Co at the Σ19 (331)[1-10] symmetric tilt grain boundary in fcc Cu, one solute atom per 1.11 nm² by r2SCAN meta-GGA (remark: this method missed its lab check) -> segregation energy from a substitutional site in bulk Cu (negative if bound) (most stable site) 0.00 eV